{"formula": "AuPtNi14", "sg": "Amm2, No. 38", "xc": "DFT-r2SCAN", "m(Pt) [μ_B]": 0.27, "m(Au) [μ_B]": 0.09}
{"formula": "Pd2Br5Cl", "sg": "Amm2, No. 38", "xc": "r2SCAN+rVV10", "m(Pd) [μ_B]": 0.50, "m(Cl) [μ_B]": 0.12}